Calculated properties

Calculations on Mg$_{6}$AgAl [Fmmm] with PBEsol yield a theoretical density of 2.856 g cm⁻³, a mean nearest-neighbor separation of 2.963 Å and a mean bond length at the Al site for 12-fold coordination of 2.975 Å.